Calculated properties

DFT-r2SCAN gives SrZnO (space group Pbcm, orthorhombic) a total magnetic moment per atom of 0.0 μB/atom.
DFT-r2SCAN predicts that Pr2Co2Al (space group C2/c) (remark: 4f moments left out) has a total magnetic moment per atom of 0.0 μB/atom.
DFT-r2SCAN gives Ca3SnO4 (space group Amm2, orthorhombic) a total magnetic moment per atom of 0.0 μB/atom.
DFT-r2SCAN gives BaSc2Sn3 (space group P6/mmm, hexagonal) a total magnetic moment per atom of 0.0 μB/atom.
r2SCANh predicts that GaRhWO6 (space group P42nm) has a total magnetic moment per atom of 0.0 μB/atom.
DFT-r2SCAN predicts that SrCrCoPdP3 (space group P2_1/m, monoclinic) has a total magnetic moment per atom of 0.5 μB/atom.
DFT-r2SCAN predicts that Sr3YScAs4 (space group Cm, monoclinic) has a total magnetic moment per atom of 0.0 μB/atom.
DFT-r2SCAN predicts that Na3BI6 (space group C2/m, monoclinic) has a total magnetic moment per atom of 0.0 μB/atom.
DFT-r2SCAN gives BiGeS4 (space group P21212) a total magnetic moment per atom of 0.0 μB/atom.
DFT-r2SCAN gives MoMn4C2 (space group P2_1, monoclinic) a total magnetic moment per atom of 0.0 μB/atom.
DFT-PBEsol gives VWSi2 (space group Pmn2_1, orthorhombic) a total magnetic moment per atom of 0.0 μB/atom.
DFT-r2SCAN gives Sr6Ge (space group P-62m, hexagonal) (remark: the magnetic order is undecided) a total magnetic moment per atom of 0.3 μB/atom.